DFT results

* hexagonal LiGa2SbSe2 (P63mc), temperature: 300, carriers: electrons, doping: 19: r²SCAN AMSET electron mobility along the second-best axis at 300 K 332 cm2/V·s, Fröhlich scattering fraction for electrons in the impurity-free crystal at 300 K 91 %, electron POP scattering rate at 300 K (undoped crystal) 26.6 per ps, electron mobility at n = 10¹⁹ cm⁻³ and 300 K (AMSET) 194 cm2/V·s, electrical conductivity σ calculated with AMSET for 10¹⁹ cm⁻³ electron doping at 300 K 311 S/cm, AMSET power factor at 300 K and optimal electron doping along the most favourable axis 15.2 μW/(cm K²)